First-principles data

r2SCAN run on Y3P2Se (10-12) [P-3m1], outermost layer Y, subsurface YP2Se finished: E_surf = 0.8 J/m2
r2SCAN+rVV10 run on Nd2TeS2 (0001) [P-3m1], outermost layer S, subsurface Nd (remark: 4f levels left out) finished: isotropic part of the surface stress tensor (positive for tension) = 2.9 N/m
r2SCAN run on h-BN [P63/mmc], Mg on B's site next to a vacancy of B (remark: Mg_B–v_B(-1) has rearranged away from the named sites; Mg_B–v_B(-2) may not be converged; Mg_B–v_B can rearrange into a lower defect) finished: (1-/2-) double acceptor level above the valence band = 2.54 eV
r2SCAN run on SrLiBO3 (010) [P2_1/c], outermost layer O, subsurface Li finished: outward displacement of the outermost O atoms relative to the slab centre = -0.14 angstrom
r2SCAN run on IrSr2O4 (001) [I4/mmm], outermost layer O, subsurface Sr finished: outward displacement of the outermost O atoms relative to the slab centre = 0.00 angstrom
r2SCAN run on 57R-SiC (10-14) [R3m], outermost layer Si (out of Si4C4), subsurface C (out of SiC), Si (out of SiC), a half-occupied layer of Si4C4, 2 C (out of SiC2), 2 Si, C, Si, a half-occupied layer of C, SiC (out of Si2C) and Si, from the bulk band edges finished: VBM depth below vacuum = 5.8 eV; vs experiment: SiC (cubic, F-43m): ionisation energy 7 eV (photoemission threshold)
HSE06 run on (SbxY1−x)2S3 (x = 0.875) [Pnma], random alloy finished: band gap from the valence band maximum to the conduction band edge near k = (0.04, 0.28, 0.01) = 2.23 eV
r2SCAN run on Sn3InIr2Ba2 (100) [Cm], outermost layer Ba, subsurface InSn finished: vacuum work function = 2.1 eV